Calculated properties

the aqueous cleavage of the Ti-N bond of Ti(OH)3-NHTi(OH)3 (a cluster model of the oxidised surface of a nitride of Ti) by H3PO4, 3 further explicit waters, etchant at 1 mol/L, a path on which the metal first binds the new group / ωB97M-V/C-PCM//B3LYP-D4 (remark: this method missed its lab check; rough, as its top isn't a saddle; the metal has fewer neighbors than in many solids, so may react far more easily than its film; the metal may hold too few waters; ωB97M-V's barriers on metals are below measured ones; forms with a further bridge, which can be much lower, were left out) / Gibbs free energy of activation ΔG‡ at 25 °C for the greatest climb from the reactants or any previously reached minimum 56.7 kJ mol⁻¹ / log10 k (Eyring, per bond, k in s⁻¹, 25 °C, 1 M etchant) 2.9
cubic hafnium nitride (HfN) (Fm-3m, #225), isolated [110] nanowire with a diameter of 0.8 nm, made, 14 atoms per repeat, as Hf7N7 / RPBE on rescaled r²SCAN geometries (remark: another spin state competes) / N(EF) 0.514 states/(eV atom)
bare Ru(0001), band of the C-O stretch of CO bonded to W (mixed with the C-O stretch of CO bonded to Ru; the lower in wavenumber of 2 such; one mode per cell) at the reacting site after the step W(CO)5* → W(CO)4* + CO* (earlier: W(CO)6 dissociates at its bond to CO), 1.0 nm² cell / GGA-PBEsol (remark: such values missed their lab check in r2SCAN+rVV10; the product may have lower forms) / ω_harm 2015 1/cm
ferroelectric LiTaO3 (R3c), Ce on Ta's site / r2SCAN meta-GGA / shortest Ce–O separation, defect charge -2 2.20 Å / off-center distance of the Ce dopant, charge state -2 0.11 Å
normal As-As bond with 2 extra H atoms near the Al2O3/GaAs(001) interface with As termination, 1.0 Å into the GaAs from interface 1, the upper As-terminated (001) face of GaAs against Al2O3 / HISS (remark: one site in one model; one charge is only metastable; the passivant doesn't stay bonded at the defect; the defect moves or rebonds away from this site; its depth differs with its charge; the same calculation in HSE06 missed its lab check) / defect transition level (+2/+1) above EV of GaAs -1.80 eV
Ag interstitial in a-GeSe, charge -1, Fermi level at mid-gap, mean over cells' lowest sites / DD-PBE0 on r²SCAN geometries (remark: not checked against measurements; a learned potential made the glass) / formation energy with μ_Ag set to the energy of an isolated Ag atom -2.39 eV
GaF3(01-12) at its sixfold site, ligand transfer F* + SiHCl(CH3)2 → Cl* + SiHF(CH3)2, which hands Cl to a top Ga atom (originally bonded to 6 F), 2.01 nm² cell / transition-state theory on r²SCAN+rVV10 (remark: this method missed its lab check on barriers; a lower path may exist) / log10 of the rate per vacant site in s⁻¹ for barrier crossing from the gas phase, 1 Torr and 250 °C 2.1 / log10 of the rate per vacant site in s⁻¹ for barrier crossing from the gas phase, 1 Torr and 350 °C 1.8 / base-10 logarithm of the forward rate constant in s⁻¹ at 150 °C, with the adsorbed state as the initial state 1.2 / base-10 logarithm of the forward rate constant in s⁻¹ at 250 °C, with the adsorbed state as the initial state 3.4 / base-10 logarithm of the forward rate constant in s⁻¹ at 350 °C, with the adsorbed state as the initial state 4.9
4-atom Au cluster on CH3-terminated Si(111), with one CH3 per top-layer Si atom, lowest form found, unreacted with the surface / r²SCAN+rVV10 (remark: this method missed its lab check; may include a change of the surface itself; an atom lies within the surface; includes the cost of raising sunken adatoms to the surface; the intact adatom is only metastable; rests on an intact structure that is metastable against reacting with the surface) / island binding energy per atom with respect to well-separated adatoms (> 0 if bound) 1.34 eV / E_(N−1) + E1 − EN (adsorbed clusters and isolated adatom) 2.34 eV